Simulation summary

When a neutral V_Ba center (next to 3 Ag and 4 Cu) in Ba4Ag3Cu in Pmm2, #25 (32-atom cell, from the pure elements) is calculated with PET-MAD-S 1.6 (machine-learned potential), the formation energy is 1.67 eV.
We ran HSE on a neutral S interstitial in RaHfS3 in Amm2 (30-atom cell, from the pure elements) (remark: doubtful: it includes the strain energy of another functional's geometry) and found that its formation energy is 4.00 eV.
When a neutral V_K center (12-fold site) in K3BiAs6Se12 in P-3, #147 (44-atom cell, from the pure elements) is calculated with r²SCAN, the formation energy is 3.64 eV.
We ran r²SCAN on a neutral V_Zn center (next to 4 Se) in Cd2Zn2SSe3 in Amm2, #38 (32-atom cell, from the pure elements) and found that its formation energy is 3.74 eV.